Calculations on Os on a lattice site (Os_W) in tungsten [Im-3m] with LAK + defect scattering theory yield a Δρ0/c in the dilute limit of 3.79 μΩ cm per at.%.

With HSE06, we obtain for Pd on Si's site in alpha-quartz SiO2 [P3221] (net spin 0 μB at charge -2 and 1 μB at charge -3) (remark: a lower electronic state was found; an unsure charge correction; one vibration describes it poorly; a lower state was found; such values missed their lab check) a Huang–Rhys factor in charge state -2, starting from the geometry of charge state -3 of 110, an effective vibrational quantum ħΩ at charge -2 along the generalized coordinate Q between charge states -2 and -3 of 22 meV, a Huang–Rhys factor in charge state -3, starting from the geometry of charge state -2 of 61, an effective vibrational quantum ħΩ at charge -3 along the generalized coordinate Q between charge states -2 and -3 of 22 meV and a spectral width of the emission at T = 0 K (h⁺ capture, initial q = -3) of 0.55 eV.

Calculations on wurtzite GaN with Zr on 12.5% of the cation sites and compensating vacancies on 4.17% of the cation sites (stress-free, one quasi-random Ga40Zr6N48 cell) with HSE06 on r2SCAN+rVV10 geometries (remark: this method missed its lab check) yield a calculated E_gap (counting any defect levels) of 2.9 eV.

Calculations on RhY2Si3 [P63/mmc] (crystal structure from r2SCAN) with r2SCAN + SOC + Boltzmann transport with a constant mean free path (remark: the same calculation in r2SCAN missed its lab check) yield an apparent carrier density 1/(e·abs(⟨RH⟩)) at 295 K of 0.803 ×10²² cm⁻³ and a μ_Hall/ℓ (T = 295 K, MFP ℓ in nm) of 2.52 cm2/V·s.

Calculations on the gas-phase reaction Ta(N(CH3)2)5 → TaH(N(CH3)2)4 + CH3NCH2 with ωB97M(2)//PBE0-D3(BJ) (remark: the same calculation in ωB97M-V missed its lab check on main-group barriers; the saddle lies below the separated products) yield a ΔH‡(298 K), single step of 152.0 kJ mol⁻¹.

With r2SCAN-D4//ωB97X-D3(BJ), we obtain for gaseous PtCl2(CO)2 (name: dicarbonyldichloroplatinum) (remark: not checked against measurements) a VIE of 9.91 eV, an ionization energy (adiabatic) of 9.64 eV, an electron affinity (vertical) of 1.22 eV, an adiabatic EA of 1.98 eV and a vertical photodetachment energy of the anion of 3.01 eV.

Calculations on the band of the antisymmetric Hf-Cl stretch of Cl bonded to Hf (2 modes per cell) at the reacting site after the step Si-H* + HfCl4 → Si-HfCl3* + HCl on Si(110), with one H on each top Si atom (1.3 nm² cell) with r2SCAN+rVV10 (remark: the product may have lower forms) yield a harmonic vibrational frequency (intensity-weighted average) of 394 cm-1.

Calculations on C on As's site next to a vacancy of As in zinc-blende GaAs [F-43m] (charge 0, atom: Ga with 1 C at 1.98 Å and 2 As at 2.46 Å, 2.0 Å from the defect) with r2SCAN ΔSCF (remark: such values missed their lab check, which had only other elements; one k-point can split like atoms by about 0.3 eV) yield a binding-energy shift of the Ga 2p photoemission peak from its position in the defect-free material of 0.42 eV, an initial-state term of ΔEB(Ga 2p) (defective minus perfect crystal) of 0.37 eV and a ΔEB(Ga 2p) due to final-state effects (vs. the pristine host) of 0.05 eV.

Calculations on the gas-phase dissociative electron attachment e⁻ + TaH2Cl2 → TaHCl2 + H⁻ with ωB97M-V//ωB97X-D3(BJ) (remark: not checked against measurements) yield a thermochemical threshold at 0 K of 2.25 eV.

Calculations on interstitial F (F_i) diffusion in nickel monosilicide [Pnma] (F kicks out Si and occupies its site en route, parallel to [010], the direction of fastest transport, in 1 bar F2, dilute-solution approximation, ignoring compound precipitation) with PBEsol + harmonic transition-state theory on rescaled r2SCAN geometries and vibrations (remark: not checked against measurements) yield a log10 permeability in atoms/(m·s) at 100 °C of -0.3, a log10 permeability in atoms/(m·s) at 400 °C of 7.9 and a log10 permeability in atoms/(m·s) at 800 °C of 11.8.

Calculations on an Au adatom on Cu(100) with r2SCAN+rVV10 yield a shortest distance to an Cu atom at the most stable adsorption site of 2.53 Å, an adatom height at the lowest-energy site, relative to the outermost atom of the clean surface of 1.80 Å, a q_Bader at the most stable adsorption site of -0.40 e and an absolute Hirshfeld spin moment of the adatom at its most stable site of 0.00 Bohr magnetons.

Calculations on gaseous MoBr3⁺ (triplet, cation of: molybdenum tribromide) with ωB97M-V//ωB97X-D3(BJ) (remark: the singlet is spin-contaminated, so the true gap may differ much) yield a ΔE(triplet → singlet) excluding zero-point energy of 0.22 eV.